DFT results

rev-vdW-DF2//r²SCAN+rVV10 run on amorphous Al2O3 with 7.2 × 10¹⁴ F atoms/cm², reaction F* + MoCl5 → Cl* + MoFCl4, lateral cell area: 1.11 nm² (remark: r2SCAN+rVV10 missed its lab check on barriers; includes a rearrangement of the surface; one patch of a glass that a learned potential made; other bonds change too; the adsorbed molecule has a nearly broken bond; the slab has a lower form) finished: reaction barrier from the adsorbed state = 0.35 eV
r²SCAN+rVV10 run on a-HfO2 slab with 6.7 surface OH per nm², reaction Hf(OiPr)4 → Hf(OiPr)3* + OiPr* (Hf(OiPr)4 = tetraisopropoxohafnium), lateral cell area: 2.39 nm² (remark: this method missed its lab check on barriers; one patch of a glass that a learned potential made; other bonds change too; the saddle may be that of another motion) finished: reaction barrier from the adsorbed state = 1.53 eV, apparent barrier (transition state vs. separated reactants) = -1.94 eV
r²SCAN+rVV10 run on pristine (100) surface of TiN, reaction [C8H17O3P]H* + Ru(EtCp)2 → [C8H17O3P]Ru(EtCp)* + EtCpH (Ru(EtCp)2 = bis(ethylcyclopentadienyl)ruthenium) at a full inhibitor layer of octylphosphonic acid (bound by OctPO3H2 → PC8H18O3* + ½ H2; 5.0 per nm²), less one molecule per cell,, lateral cell area: 1.78 nm² (remark: not checked against measurements; a lower path may exist; from a constrained structure, not a true saddle; its electronic state is in doubt) finished: reaction barrier from the adsorbed state = 7.70 eV
r²SCAN+rVV10 run on β-Si3N4(0001) with 6.0 OH and 6.0 NH per nm², carrying the product of O-H* + Ru(dmpd)2 → O-Ru(dmpd)* + Hdmpd, reaction Ru(dmpd)* + H2 → RuH(dmpd)* + H* (with that H on an atom that held the fragment), lateral cell area: 1.50 nm² (remark: not checked against measurements; the precursor's own reaction is doubtful; the slab has a lower form) finished: reaction barrier from the adsorbed state = 0.78 eV, apparent barrier (transition state vs. separated reactants) = 0.48 eV, E(adsorbed products) − E(separated reactants) = 0.02 eV
HSE06-D3(BJ)//r²SCAN+rVV10 run on amorphous SiO2 with 4.1 × 10¹⁴ F atoms/cm², reaction Ru(PhEt)(Et-chd) → Ru(PhEt)* + Et-chd (Ru(PhEt)(Et-chd) = (1-ethyl-1,4-cyclohexadiene)(ethylbenzene)ruthenium), lateral cell area: 1.45 nm² (remark: r2SCAN+rVV10 missed its lab check on barriers; a higher saddle may lie on the way; a lower path may exist; a structure isn't fully relaxed; an unconfirmed saddle; crowded by its periodic images; one patch of a glass that a learned potential made; the slab has a lower form) finished: reaction barrier from the adsorbed state = 2.01 eV
optB88-vdW//r²SCAN+rVV10 run on bare Cu(111), reaction C5H9O2* → C4H9* + CO2 at a full inhibitor layer of pivalic acid (bound by tBuCOOH → C5H9O2* + ½ H2; 3.4 per nm²), 1.48 nm² cell (remark: r2SCAN+rVV10 missed its lab check on layers' densities and losses) finished: E_a = 2.81 eV, ΔE_rxn (separated products) = 1.25 eV
optB88-vdW//r²SCAN+rVV10 run on Si0.5Ge0.5(100)-(2×1):H (1 H per dimer atom), reaction Si-H* + MoO2Cl2 → Si-Cl* + MoHO2Cl, lateral cell area: 1.22 nm² (remark: r2SCAN+rVV10 missed its lab check on barriers; one random arrangement of the alloy) finished: reaction barrier from the adsorbed state = 0.91 eV, apparent barrier (transition state vs. separated reactants) = 0.38 eV